Calculated properties

Crystal & System & Theory & Remark & Result \\
\hline
bare TiN(100) surface & surface Ti atom (bonded to 5 N, and to C of the adsorbate; 0.1 Å above the adsorbate-free surface's top heavy atom; one of 2 alike) beside the adsorbed product of the step AlMe2* → AlMe* + Me* (earlier: AlMe3 monomer dissociates at its bond to Me), coverage 0.86 per nm² & r²SCAN ΔSCF on r²SCAN+rVV10 geometries & its lab check passed, but had no case like this; the program warned about the relaxation's electronic state; its calibration, in a metal, may not carry over; the product may have lower forms & EB(Ti 2p3/2) (EF = 0, calibrated to one experimental line) 455.15 eV \\
hydroxylated (001) face of anatase-phase TiO₂ bearing 4.7 terminal OH groups per square nanometer & surface Ti atom (bonded to 5 O, and to Cl of the adsorbate; 1.6 Å below the adsorbate-free surface's top heavy atom) beside intact adsorbed SiH2Cl2, coverage 0.78 per nm² & HSE06 ΔSCF on r²SCAN+rVV10 geometries & its lab check passed, but had no case like this; the real surface's full reconstruction is left out; partly dissociated, with a bond stretched by over 18%; its calibration, in a metal, may not carry over; less sure for a transition metal in a compound & Ti 2p3/2 binding energy (referenced to the vacuum level of the adsorbate-free surface, calibrated to one measured line) 463.71 eV \\
hydroxylated m-HfO₂(-111) slab with 2.3 singly coordinated and 2.3 bridge-bonded OH groups per nm² of surface & Ti atom (bonded to 4 O, and to 2 O of the surface) of intact adsorbed Ti(OiPr)4, coverage 0.57 per nm² & PBEsol ΔSCF on r²SCAN+rVV10 geometries & its lab check passed, but had no case like this; its calibration, in a metal, may not carry over; less sure for a transition metal in a compound & Ti 2p3/2 binding energy (referenced to the vacuum level of the adsorbate-free surface, calibrated to one measured line) 462.19 eV \\